DFT results

1. Ta1 W1 (Fd-3m): DFT (PBEsol) (remark: doubtful: two programs disagree under PBEsol) electrical resistivity at 300 K 6 μΩ·cm
2. ordered Mg0.5Cd0.25Zn0.25S (R3m): HSE06 hybrid DFT calculated direct band gap 3.039 eV